First-principles data

PBEsol on HSE06 geometries run on α-quartz SiO2, Si-site vacancy (VSi), charge -1, spin 1/2, about C1 symmetry, nucleus: O with 1 O at 1.44 Å and 1 Si at 1.64 Å, 2.62 Å from the atom with the most spin (remark: this charge is never the stable one) finished: ¹⁷O A_iso = -25.5 MHz, anisotropic ¹⁷O hyperfine coupling constant b (A∥ = a + 2b) = -22.9 MHz, electric quadrupole interaction constant eQV_zz/h of O-17 = -14.7 MHz, Voronoi atomic spin population ρ = 0.132 electrons
DD-PBE0 on HSE06 geometries run on monoclinic HfO2 (P21/c), Mn on Hf's site, charge 0, spin 3/2, about C1 symmetry, nucleus: O with 1 Mn at 2.05 Å and 3 Hf at 2.16 to 2.27 Å, 2.05 Å from the atom with the most spin finished: ¹⁷O A_iso = -0.26 MHz, anisotropic ¹⁷O hyperfine coupling constant b (A∥ = a + 2b) = 1.96 MHz, electric quadrupole interaction constant eQV_zz/h of O-17 = -2.76 MHz, Voronoi atomic spin population ρ = -0.015 electrons
PBEsol on HSE06 geometries run on wurtzite ZnO (P63mc, #186), substitutional C on the O site (CO), charge 0, spin 1, about C1 symmetry, nucleus: O with 4 Zn at 1.97 to 1.98 Å, 3.19 Å from the atom with the most spin finished: ¹⁷O A_iso = -7.90 MHz, anisotropic ¹⁷O hyperfine coupling constant b (A∥ = a + 2b) = -4.28 MHz, electric quadrupole interaction constant eQV_zz/h of O-17 = -0.48 MHz, Voronoi atomic spin population ρ = 0.052 electrons
r²SCAN on HSE06 geometries run on corundum (Al2O3), Si–vacancy defect pair (SiAl–VO), charge 0, spin 1/2, about C1 symmetry, nucleus: O with 4 Al at 1.83 to 2.02 Å, 4.35 Å from the atom with the most spin (remark: this charge is never the stable one; in a test radical the isotropic part was over 25% off the all-electron value) finished: ¹⁷O A_iso = -90.1 MHz, anisotropic ¹⁷O hyperfine coupling constant b (A∥ = a + 2b) = -7.95 MHz
r²SCAN on HSE06 geometries run on rutile TiO2 (P42/mnm), interstitial H next to interstitial H, charge 0, spin 1, about C1 symmetry, nucleus: O with 3 Ti at 1.89 to 2.04 Å and 1 H at 2.02 Å, 5.73 Å from the atom with the most spin (remark: in a test radical the isotropic part was over 25% off the all-electron value) finished: ¹⁷O A_iso = 1.78 MHz, anisotropic ¹⁷O hyperfine coupling constant b (A∥ = a + 2b) = -1.00 MHz
r²SCAN on HSE06 geometries run on monoclinic ZrO2, substitutional As on the Zr site (AsZr), charge -2, spin 1/2, about C1 symmetry, nucleus: O with 3 Zr at 2.06 to 2.16 Å, 2.97 Å from the atom with the most spin (remark: this charge is never the stable one; in a test radical the isotropic part was over 25% off the all-electron value) finished: ¹⁷O A_iso = -13.2 MHz, anisotropic ¹⁷O hyperfine coupling constant b (A∥ = a + 2b) = -1.79 MHz
DD-PBE0 on HSE06 geometries run on HfZrO4 (Pc, #7), C–H defect pair (C(O)–H(i)), polar orthorhombic phase, Hf and Zr in alternate (001) planes, charge 0, spin 1/2, on the O site with 2 Hf and 1 Zr at a mean 2.11 Å, about C1 symmetry, nucleus: O with 2 Zr at 2.03 to 2.14 Å and 1 Hf at 2.18 Å, 2.76 Å from the atom with the most spin (remark: this charge is never the stable one) finished: ¹⁷O A_iso = -12.5 MHz, anisotropic ¹⁷O hyperfine coupling constant b (A∥ = a + 2b) = -6.72 MHz, electric quadrupole interaction constant eQV_zz/h of O-17 = 1.36 MHz, Voronoi atomic spin population ρ = 0.044 electrons
PBEsol on HSE06 geometries run on rock-salt MgO, N–vacancy defect pair (NO–VMg), charge -2, spin 1/2, about C4v symmetry, nucleus: O with 6 Mg at 2.09 to 2.18 Å, 2.96 Å from the atom with the most spin, mean of 4 alike finished: ¹⁷O A_iso = -3.97 MHz, anisotropic ¹⁷O hyperfine coupling constant b (A∥ = a + 2b) = -3.42 MHz, electric quadrupole interaction constant eQV_zz/h of O-17 = -0.08 MHz, Voronoi atomic spin population ρ = 0.019 electrons
DD-PBE0 on HSE06 geometries run on InGaZnO4 (P2/m, #10), substitutional Cr on the Ga site (CrGa), Ga and Zn ordered in rows, charge 0, spin 3/2, about Cs symmetry, nucleus: O with 1 Cr at 1.90 Å, 2 Zn at 1.98 Å and 1 Ga at 2.14 Å, 1.9 Å from the atom with the most spin finished: ¹⁷O A_iso = 2.79 MHz, anisotropic ¹⁷O hyperfine coupling constant b (A∥ = a + 2b) = 2.98 MHz, electric quadrupole interaction constant eQV_zz/h of O-17 = -2.39 MHz, Voronoi atomic spin population ρ = 0.026 electrons
hybrid DFT (HSE06) run on tetragonal SrTiO3 (I4/mcm, #140), substitutional Al on the Ti site (AlTi), charge +1, spin 1, about C1 symmetry, nucleus: O with 1 Al at 1.89 Å, 1 Ti at 1.95 Å and 3 Sr at 2.77 to 2.82 Å, 2.61 Å from the atom with the most spin (remark: some of the distortion may be the host's own) finished: ¹⁷O A_iso = -10.5 MHz, anisotropic ¹⁷O hyperfine coupling constant b (A∥ = a + 2b) = 5.76 MHz, electric quadrupole interaction constant eQV_zz/h of O-17 = -1.34 MHz, nuclear quadrupole coupling asymmetry η = 0.34, Voronoi atomic spin population ρ = 0.131 electrons, l = 0 projected spin population in the atom's PAW sphere = 0.004 electrons
DD-PBE0 on HSE06 geometries run on bixbyite In2O3, substitutional Mn on the In site (MnIn), charge +1, spin 3/2, on the In site with 6 O at a mean 2.18 Å, about S6 symmetry, nucleus: O with 1 Mn at 1.96 Å and 3 In at 2.21 to 2.28 Å, 1.96 Å from the atom with the most spin, mean of 6 alike finished: ¹⁷O A_iso = 0.12 MHz, anisotropic ¹⁷O hyperfine coupling constant b (A∥ = a + 2b) = 3.50 MHz, electric quadrupole interaction constant eQV_zz/h of O-17 = -4.02 MHz, Voronoi atomic spin population ρ = -0.028 electrons